DFT results

Compound & Symmetry & Theory & Elastic shear modulus [GPa] & E [GPa] & Poisson ratio (ν) & Density ρ [g/cm3] & Inverse volume compressibility [GPa] & Universal anisotropy \\
\hline
KSb$_{2}$Se$_{4}$ & P$\bar{1}$, triclinic & r2SCAN+rVV10 & 9.5 & 24.7 & 0.30 & 4.87 & 16.9 & 7.4 \\